Computed values

- Pb2SeTe(101) surface in I41/amd, No. 141, 11.2 Å slab: HISS CBM depth below vacuum 3.55 eV
- ZnSb2 in P21/c, (001) surface, 8.6 Å film: DFT-PBEsol CBM depth below vacuum 3.90 eV
- In3AsSSe2(100) surface in Pmn21, No. 31, 4.1 Å slab: DFT-PBEsol CBM depth below vacuum 3.80 eV
- RaCa2As2(11-20) surface in P-3m1, No. 164, 9.7 Å slab: DFT-r2SCAN CBM depth below vacuum 2.28 eV
- CaTiF6 in Fm-3m, (001) surface, 12.3 Å film: HSE12s CBM depth below vacuum 4.14 eV
- Pb5S3Se2 in C2/m, (100) surface, 12.2 Å film: DFT-HSE06 CBM depth below vacuum 3.76 eV
- HgZn2Te3(010) surface in Cc, No. 9, 6.6 Å slab: HSEsol CBM depth below vacuum 3.58 eV
- NaO in P63/mmc, (11-20) surface, 5.5 Å film: DFT-r2SCAN CBM depth below vacuum 1.18 eV
- Al2O3 in P21/c, (001) surface, 10.1 Å film: DFT (LDA) CBM depth below vacuum 5.21 eV; vs observed: Al2O3 (phase not stated): electron affinity = 1 eV
- CsAcTe2(11-20) surface in R-3m, No. 166, 9.7 Å slab: DFT-HSE06 CBM depth below vacuum 2.09 eV
- AgCuIn2Se4(100) surface in I-42m, No. 121, 8.9 Å slab: HSEsol CBM depth below vacuum 5.19 eV
- cubic BAs in F-43m, (110) surface, 22.0 Å film: DFT-PBEsol CBM depth below vacuum 4.88 eV
- SrScCuTe3(010) surface in P21/m, No. 11, 4.2 Å slab: DFT-HSE06 CBM depth below vacuum 3.03 eV
- AgNi2GaF8 in Cmmm, (100) surface, 10.0 Å film: DFT-HSE06 CBM depth below vacuum 4.30 eV
- Hf3ZrS8, two-dimensional (2D) nanosheet: WC CBM depth below vacuum 5.22 eV
- W3Mo2S7Se3 in Cm, sheet, 1 layer: rVV10 (remark: doubtful) CBM depth below vacuum 3.89 eV
- ScBN2(11-20) surface in P3m1, No. 156, 9.1 Å slab: DFT-r2SCAN CBM depth below vacuum 1.29 eV
- IrIn2BiO8 in Cmmm, (010) surface, 10.4 Å film: DFT-HSE06 (remark: not the ground state) CBM depth below vacuum 6.13 eV
- Ca2CdAsSb(100) surface in Cmc21, No. 36, 8.8 Å slab: BLYP CBM depth below vacuum 2.89 eV
- CaPb2Te3(010) surface in Immm, No. 71, 6.4 Å slab: HSE12 CBM depth below vacuum 2.80 eV
- Zn2GaNO2(100) surface in Cmc21, No. 36, 14.4 Å slab: DFT-PBEsol CBM depth below vacuum 4.41 eV
- Rb4SSe in R-3m, (11-20) surface, 5.5 Å film: DFT-PBEsol CBM depth below vacuum 1.45 eV
- Mg5Se4Te(100) surface in I-4m2, No. 119, 4.3 Å slab: rVV10 CBM depth below vacuum 3.53 eV
- CsKZn2As2(11-20) surface in P-3m1, No. 164, 8.4 Å slab: DFT-r2SCAN CBM depth below vacuum 2.09 eV